DFT results

| formula | space group | method | unscreened plasma energy of free electrons [eV] | least unscreened plasma energy over polarisations [eV] | lowest plasmon [eV] | plasmonic quality −ε1/ε2 at 633 nm | sunlight absorbed by an opaque piece [%] | daylight through a 10 nm film [%] |
|---|---|---|---|---|---|---|---|---|
| monoclinic ScHf$_2$Ti$_3$N$_6$ | C2/m, #12 | r²SCAN | 5.79 | 5.22 | 15.28 | 2.4 | 27 | 68 |